Calculated properties

formula	case	theory	remark	result
amorphous Al2O3 surface at a coverage of 7.2 OH per nm²	C atom (in a molecule with no bond to the surface; bonded to H, 2 C and Ru; C-C 1.42 to 1.43 Å, C-Ru 2.19 Å; one of 2 alike) of intact adsorbed tricarbonyl(1,3-cyclohexadiene)ruthenium, adsorbed at a surface density of 0.90 × 10¹⁴ per cm²	PBEsol ΔSCF on r2SCAN+rVV10 geometries	not checked against measurements; one small patch, and a learned potential made the glass; the surface is metastable, as it has a lower form	core-level C 1s binding-energy shift (relative to C bonded to H, 2 C and Ru in gaseous Ru(chd)(CO)3, C-C 1.41 to 1.43 Å, C-Ru 2.19 Å) -0.30 eV
hydroxylated (-111) surface of monoclinic HfO2 with 2.3 terminal and 2.3 bridging OH groups per nm²	C atom (in C6H14O2Ti; bonded to 3 H and C; 3.6 Å above the adsorbate-free surface's top heavy atom; one of 2 alike) of the adsorbed product of the step O-H* + O-Ti(OiPr)3* → (O)2Ti(OiPr)2* + iPrOH (earlier: Ti(OiPr)4 binds at O-H and loses OiPr as iPrOH), adsorbed at a surface density of 0.76 × 10¹⁴ per cm²	HSE06 ΔSCF on r2SCAN+rVV10 geometries	not checked against measurements; the product may have lower forms	core-level C 1s binding-energy shift (relative to C bonded to 3 H and C in gaseous Ti(OiPr)4) -0.15 eV
clean (10-10) surface of wurtzite ZnO	C atom (in CHO2; bonded to H and 2 O) of reacted HCOOH (split into CHO2 (on Zn) and H (on O)), adsorbed at a surface density of 0.75 × 10¹⁴ per cm²	r2SCAN ΔSCF on r2SCAN+rVV10 geometries	not checked against measurements; other products may be lower; less sure, as electrons probably drifted into a level that the hole pulls down	C 1s CLS (ref. C bonded to H and 2 O in HCOOH gas) -2.18 eV; final-state part of the C 1s XPS binding-energy shift relative to C bonded to H and 2 O in isolated HCOOH -2.23 eV
pristine bixbyite-type Y2O3(111)	C atom (in CHO2; bonded to H and 2 O) of reacted HCOOH (split into CHO2 (on Y) and H (on O)), adsorbed at a surface density of 0.52 × 10¹⁴ per cm²	PBEsol ΔSCF on r2SCAN+rVV10 geometries	not checked against measurements; other products may be lower; less sure, as electrons probably drifted into a level that the hole pulls down	C 1s CLS (ref. C bonded to H and 2 O in HCOOH gas) -2.29 eV